Computed values

At the mBEEF level, MoCl3 (space group R-3c) (remark: not the ground state) shows a formation energy from the elements of -1.0 eV/atom. As measured, MoCl3 (phase not stated) has a formation enthalpy of -92.5 kcal/mol, or -1 eV/atom (298 K).

At the LAK level, orthorhombic Cu2SiS2Se (space group Imm2) (remark: doubtful: it includes the strain energy of another functional's geometry) shows a formation energy from the elements of -0.5 eV/atom.

According to PBEsol+D3(BJ), rhombohedral PbCaAg2Cl6 (space group R3) (remark: doubtful: it includes the strain energy of another functional's geometry) has a formation energy from the elements of -1.3 eV/atom.

According to r2SCAN+SOC, trigonal Ga2Cu2ScY (space group P-3m1) has a formation energy from the elements of -0.6 eV/atom.